Simulation summary

* AlN, substitutional ruthenium impurity at the aluminum site (Ru$_{Al}$), charge -1, spin 1, about C3v symmetry, nucleus: Ru with 4 N at 2.11 to 2.13 Å, part of the defect and with the most spin: HSE06 (remark: transition-metal guests' couplings missed their lab check; the ground state is unsure; the orbital term is left out, and may be large) isotropic hyperfine coupling constant a$_{iso}$ for ruthenium-101 53.1 MHz, b(¹⁰¹Ru) [A∥ = a + 2b] 29.9 MHz